Computed values

Crystal & Symmetry & System & Theory & Surface energy [J/m²] \\
\hline
Al2AsSb & Pmc21 & (010) surface, 21.7 Å film & hybrid DFT (HSE06) & 0.60 \\
V$_{5}$CoPt$_{4}$ (1 1 0) & P4/mmm, #123 & 5.6 Å thick film & SevenNet-0 (machine-learned potential) & 2.09 \\